Calculated properties

We ran r2SCAN meta-GGA on Mn₂OsSi (space group F-43m, cubic) (remark: not the ground state; doubtful: the run may have ended in a false, metastable or unconverged electronic or spin state) and found that its formation energy is -0.20 eV/atom.

We ran DFT-LDA on Al₄Se₃SCl₄ (space group P3m1, trigonal) and found that its formation energy is -1.30 eV/atom.

We ran GGA-PBEsol on Ca₄Au (space group Pm-3m, cubic) and found that its formation energy is -0.29 eV/atom.

We ran r2SCAN meta-GGA on LaYBi₂O₄Se₂ (space group Amm2, orthorhombic) and found that its formation energy is -2.22 eV/atom.

When Al2GaB2P5 (space group Cm) is calculated with AM05, the formation energy is -0.29 eV/atom.

When Pd₂AlSn₃ (space group Pn-3m, cubic) is calculated with r2SCAN meta-GGA, the formation energy is -0.39 eV/atom.

When Ba₂AuSb (space group Amm2, orthorhombic) is calculated with vdW-DF3-opt1, the formation energy is -0.93 eV/atom.

We ran r2SCAN+rVV10 on SrAg₂SiSe₄ (space group I-42m, tetragonal) and found that its formation energy is -0.86 eV/atom.

We ran DFT-LDA on TiTaNb₄N₆ (space group P-6m2, hexagonal) and found that its formation energy is -1.57 eV/atom.

When GaVO4 (space group P2/c) is calculated with GGA-PBEsol, the formation energy is -2.15 eV/atom.

We ran DFT-LDA on BaSn₂S₃ (space group I4/mmm, tetragonal) and found that its formation energy is -1.04 eV/atom.

We ran r2SCAN+D3(BJ) on Zr4S5Se3 (space group Pm) and found that its formation energy is -1.77 eV/atom.

When Ca₂Ni (space group I4/mcm, tetragonal) is calculated with HSE06 hybrid DFT (remark: doubtful: it includes the strain energy of another functional's geometry), the formation energy is 0.02 eV/atom.

When In₃PAs₂ (space group Pmm2, orthorhombic) is calculated with GGA-PBEsol, the formation energy is -0.19 eV/atom.

When cesium hexachloroplumbate(IV) (space group P-3m1, trigonal) is calculated with r2SCAN meta-GGA, the formation energy is -1.60 eV/atom.

We ran SevenNet-0 (machine-learned potential) on Ca₂La₂Ag₂SeS₅ (space group Cm, monoclinic) and found that its formation energy is -1.57 eV/atom.

When V10InGa (space group C2/m) is calculated with r2SCAN+D3(BJ), the formation energy is -0.06 eV/atom.

When LaYCo (space group Immm, orthorhombic) is calculated with AM05, the formation energy is -0.11 eV/atom.

We ran GGA-PBEsol on V3Re2WP6 (space group P-31m) and found that its formation energy is -0.66 eV/atom.

When Ti₄C₂SbP (space group P-6m2, hexagonal) is calculated with r2SCAN meta-GGA, the formation energy is -0.99 eV/atom.

We ran GGA-PBEsol on BaHfP2O8 (space group P-3m1) and found that its formation energy is -2.92 eV/atom.

When ZrScInAl (space group I4/mmm, tetragonal) is calculated with vdW-DF-cx, the formation energy is -0.43 eV/atom.

We ran DFT-LDA on Mg₄ZnO₅ (space group I4/m, tetragonal) and found that its formation energy is -2.88 eV/atom.

When MgAg₄P₂ (space group P4₂/mnm, tetragonal) is calculated with PET-OMAD-S (machine-learned potential), the formation energy is -0.05 eV/atom.